Calculated properties

In solute at the Σ11 (113)/[1-10] symmetrical tilt grain boundary of bcc Mo, solute swapped for a Mo atom 1.7 Å from the plane of the boundary, one per 0.99 nm² of boundary area by r²SCAN (remark: this method missed its lab check) → solute binding energy relative to a substitutional site in bulk Mo, negative if bound -0.27 eV
interfacial Ge in the Mo(110)/Si3N4(0001) coincidence interface (beta polymorph of Si3N4), area per solute 1.05 nm², supercell with 15:2 surface cells, rotation angle 19.5°, in-plane strains in Si3N4 of 3.6% and 1.5% by RPBE (remark: not checked against measurements; an idealized interface, with no sites tried inside the Si3N4) → E_seg at the most favorable segregation site, relative to a substitutional site in bulk Mo (negative if bound) -0.97 eV
phosphorus at the coincidence-lattice interface between the (110) face of Mo and the (0001) face of Ti, 1 solute per 1.05 nm², 15:14 surface unit cell match, twist angle 0.4°, Ti strain 1.4% and -0.6% by RPBE (remark: not checked against measurements; an idealized interface, with no sites tried inside the Ti; the partner has distorted) → E_seg at the most favorable segregation site, relative to a substitutional site in bulk Mo (negative if bound) -2.43 eV
Ru impurity at the Mo(110)/bcc-Ta(110) coincidence-site-lattice interface, in place of the most compressed Mo, solute density 1 per 0.63 nm², commensurate at 9:8 surface cells, rotated through 19.5°, Ta lattice strained by 1.1% and 1.1% by r²SCAN (remark: not checked against measurements; an idealized interface, with no sites tried inside the Ta; an atom of the conductor has entered the other material) → solute binding energy relative to a substitutional site in bulk Mo, negative if bound -0.02 eV
Ge at the Mo(110)/TaN(0001) coincidence interface with Ta-terminated WC-type TaN, area per solute 1.05 nm², supercell with 15:14 surface cells, rotation angle 0.4°, in-plane strains in TaN of 1.4% and -0.7% by r²SCAN (remark: not checked against measurements; an idealized interface, with no sites tried inside the TaN) → E_seg at the most favorable segregation site, relative to a substitutional site in bulk Mo (negative if bound) -0.47 eV
Au segregated to the coincidence interface between Mo(001) and TiN(001), substituting for Mo 1.8 Å from the interface plane, one solute atom per 0.79 nm², matched at 8:9 surface cells, rotated by 45°, TiN strained by -0.7% and -0.7% by r²SCAN (remark: not checked against measurements; an idealized interface, with no sites tried inside the TiN) → solute binding energy relative to a substitutional site in bulk Mo, negative if bound -2.73 eV